- BaAuZn2Ga (I4mm), Eu substituting for Ba, 1 in 5: DFT-r2SCAN substitution energy -0.15 eV
- beta-W-type Nb3In, Mn(In) defect, 1 in 8: DFT-HSE06 (remark: doubtful: a missing or small moment may come from starting with too little spin, or none) substitution energy 1.98 eV
- beta-NaFeO2-type zinc germanium dinitride, W(Zn) defect, 1 in 8: DFT-PBEsol substitution energy 4.92 eV
- Ba2SrAu (P4/mmm), Cs(Ba) defect, 1 in 16: r²SCAN-L (remark: doubtful: it includes the strain energy of another functional's geometry) substitution energy 0.73 eV
- SiTe, Ga substituting for Si in a sheet, 1 in 18: DFT-r2SCAN (remark: doubtful) substitution energy -0.60 eV
- tetragonal Pt3Al (P4/mbm), Be(Pt) defect (site 3 of 3), 1 in 24: DFT-HSE06 substitution energy -0.41 eV
- ZrSnS2Te2 (P3m1), Sb(Sn) defect (next to 6 Te), 1 in 8: DFT-HSE06 (remark: doubtful: it includes the strain energy of another functional's geometry) substitution energy 0.45 eV
- enargite Cu3AsS4, Ti(As) defect, 1 in 4: DFT-HSE06 (remark: doubtful: it includes the strain energy of another functional's geometry) substitution energy -2.90 eV
- Li2CoGeS4 (Pc), P(S) defect (site 1 of 4), 1 in 16: DFT-PBEsol (remark: doubtful: the cell isn't fully relaxed) substitution energy 1.95 eV
- Ta3Al2C (P4132), O substituting for C, 1 in 4: mBEEF substitution energy -1.90 eV
- CoAl2 (P4/mmm), Pb(Al) defect, 1 in 16: BEEF-vdW (remark: doubtful: it includes the strain energy of another functional's geometry) substitution energy 2.22 eV
- Sc5SiTe5 (P-1), P(Te) defect (site 3 of 3), 1 in 15: DFT-HSE06 (remark: doubtful: it includes the strain energy of another functional's geometry) substitution energy 0.12 eV
- B-Ta2O5 (C2/c), Na substituting for Ta, 1 in 8: DFT-r2SCAN substitution energy 13.37 eV
- Au13In3 (P-6m2), Mg(In) defect (site 1 of 2), 1 in 6: DFT-r2SCAN (remark: doubtful) substitution energy -1.08 eV
- MgCd2Zn3S6 (P3m1), As substituting for S (site 3 of 6), 1 in 24: DFT-r2SCAN (remark: doubtful) substitution energy 2.51 eV
- Ba6Mg7 (R-3m), Pb(Mg) defect (3-fold site), 1 in 14: DFT-PBEsol substitution energy -1.01 eV